Computed values

## SnMoO₂ (space group P2/c)
r2SCAN+U results
principal component of the electric field gradient at the oxygen site: 1.29 ×10²¹ V/m²
oxygen electric field gradient (EFG) asymmetry parameter: 0.28
O quadrupolar coupling constant CQ (absolute value): 0.802 MHz
highest pure quadrupole resonance frequency of oxygen: 0.237 MHz